DFT results

HSE06 predicts that a neutral S monovacancy (site 3 of 3) in Cu$_2$BaGeS$_3$Se (P1) (32 atoms per supercell) has a theoretical largest eigenvalue gap in the neighborhood of the Fermi level of 1.855 eV and a theoretical E$_{gap}$ (HOMO-LUMO) of 1.855 eV.

HSE03 predicts that AgNiPt$_4$ (110) (P4/mmm) (5.8 Å thick film) (remark: doubtful) has a vacuum work function of 5.1 eV.

r²SCAN gives AlPTe$_2$Se$_2$ (P1) an effective mass of electrons of 0.59 m0.

r²SCAN gives inverse Heusler Fe2CoSi (F-43m) an atomic volume of 11 Å³ per atom.

r2SCAN+SOC predicts that a neutral Zr monovacancy (8-fold site) in CoZr$_3$Si$_3$ (C2/m) (supercell size: 42 atoms, reference: pure elements) (remark: doubtful: it includes the strain energy of another functional's geometry) has an E$_f$ of 4.0 eV.

PET-MAD-S 1.6 (machine-learned potential) gives a neutral As monovacancy in Ba$_2$HgAsBi (Cc) (supercell size: 30 atoms, reference: pure elements) an E$_f$ of 1.4 eV.

r²SCAN gives Zn-site Ag in LN-type TiZnO$_3$ (7.14% Ag doping) a total magnetization of the cell of 1 Bohr magnetons and a largest on-site spin moment of 0.419 Bohr magnetons.

MACE-MPA-0 (machine-learned potential) predicts that LiLuS2 (I41/amd) (remark: without LO-TO splitting) has a highest-frequency Γ mode without LO–TO splitting of 282 cm-1.

mTASK gives the (11-20) surface of ZnInF6 (R-3) (13.2 Å film) an electronic density of states near the Fermi level (within about 0.2 eV) of 0.710 states/eV per atom.

SevenNet-l3i5 (machine-learned potential) predicts that LaBa$_3$O$_4$ (I4/mmm) has a stiffness matrix element C44 of 32.15 GPa, a VRH Poisson's ratio of 0.315, a speed of sound (longitudinal, polycrystalline) of 3.997 km s⁻¹, a polycrystalline transverse sound velocity of 2.076 km s⁻¹ and a θ$_D$ from the mean sound velocity of 249.3 K.

r2SCAN+SOC predicts that As-site P (next to 4 Y and 2 Zr) in ZrY$_3$As$_4$ (Cmmm) (1-in-16 replacement) has an electronic density of states near the Fermi level (within about 0.4 eV) of 0.248 states/eV per atom.

HSE06 gives vanadium-site Mn (next to 3 Ge and 7 Si) in ordered VMoGe$_{1.5}$Si$_{2.5}$ (Amm2) (1-in-6 replacement) a substitution energy of 2.2 eV.

optB88-vdW gives Al$_{16}$Rh$_7$Ti$_6$ (Fm-3m) an electronic density of states near the Fermi level (within about 0.4 eV) of 0.573 states/eV per atom.

vdW-DF3-opt1 gives Co$_2$YBGe (100) (I4mm) (7.4 Å thick film) a vacuum work function of 3.9 eV.

r²SCAN predicts that a neutral P monovacancy (site 2 of 3) in ordered InP$_{0.375}$As$_{0.625}$ (R3m) (supercell size: 48 atoms, reference: pure elements) has an E$_f$ of 2.8 eV.

r2SCAN+rVV10 gives a two-dimensional crystal of PdSeO$_3$ (C2/m) (3L) an effective mass of electrons of 1.16 m0.